We ran r²SCAN+rVV10 on a 3-atom niobium nucleus on the clean NiAl(110) surface (most stable horizontal arrangement) and found that its shortest Nb-Nb distance within the cluster is 2.48 Å, its shortest distance to a surface Ni atom is 2.51 Å, its net Bader charge on the cluster is 0.34 e, its net Hirshfeld spin moment on the cluster is 0.1 μB and its adhesion energy against the free cluster frozen in this shape (positive if bound) is 8.95 eV.
We ran r²SCAN ΔSCF on r²SCAN+rVV10 geometries on a C atom (in C6H18N3Si; bonded to 3 H and N; C-N 1.45 Å) of reacted SiH(NMe2)3 (split into C6H18N3Si (on Pt) and H (on Pt)) on bare Pt(111) (coverage 0.94 per nm²) (remark: its lab check passed, but had no case like this; other products may be lower; the hole is probably overscreened in this small cell) and found that its core-level C 1s binding energy (from the Fermi level, calibrated to one measured line) is 285.39 eV.
We ran r²SCAN with a full core hole on an O atom (neighbours Zn at 1.86 Å (which has 4 O), Zn at 2.00 Å (4 O), Zn at 2.02 Å (5 O), In at 2.09 Å (5 O)) in amorphous In-Zn oxide (In:Zn = 1:1) (defect-free, quenched sample 6, 1 eV broadening, energy scale calibrated to ZnO's measured peak) (remark: not checked against measurements; a learned potential made the glass) and found that its peak cross-section of the O K-edge absorption (1st of 2 peaks) is 1.12 Mb and its peak cross-section of the O K-edge absorption (2nd of 2 peaks) is 0.90 Mb.
We ran rev-vdW-DF2 with HSE06 band edges on Re incorporated on the Nb sublattice (Re_Nb) in rhombohedral NbLiO₃ (space group R3c, No. 161) (using elemental reference phases for the atomic chemical potentials) (remark: not checked against measurements) and found that its formation energy with Fermi level in mid gap is 3.42 eV and its most stable charge with Fermi level in mid gap is 2 e.